Simulation summary

WC predicts that PdNiO2 [R-3m] (biaxial ε_∥ = +1%, (0001) plane) has an atomic volume of 10.6 A^3/atom. DFT (LDA) predicts that AlNbPt2 [P4/mmm] has an atomic volume of 14.7 A^3/atom.